First-principles data

Sr2CeO4 (space group Pbam) by r²SCAN → calculated energy gap 2.54 eV
thallium bismuth selenide (TlBiSe$_{2}$) (space group R$\bar{3}$m, no. 166) by HSE06 → calculated E$_{g}$ (direct) 0.50 eV, calculated E$_{g}$^SOC 0.12 eV
Li$_{6}$Ni$_{3}$In$_{5}$GaO$_{15}$ (space group C2/c, no. 15) by a learned potential, at 300 K with vibrations, on a structure that the potential relaxed and DFT didn't → volume at 300 K from a machine-learned potential including vibrational effects 10.10 Å³ per atom
half-Heusler HfIrSb, temperature: 900, bands: hse06, carriers: holes, doping: 19 by derived from AMSET without the carriers' screening of phonons (r2SCAN's bands fitted to HSE06's, with spin-orbit coupling), and from the phonons' Boltzmann equation (r2SCAN) → ZT_max (p-type, T = 900 K, κ$_{ph}$ scaled from 300 K) 0.39